First-principles data

Task: estimate the GGA-PBEsol result for trigonal ordered Hg$_{0.5}$Zn$_{0.5}$Te (No. 156).
Answer: mean atomic volume 31.2 Å^3/atom

Q: What does vdW-DF-cx give for cubic RbW$_2$O$_6$ (rubidium tungsten oxide) (No. 225) (biaxially strained by +3% in the (001) plane)?
A: The mean atomic volume is 13.9 Å^3/atom.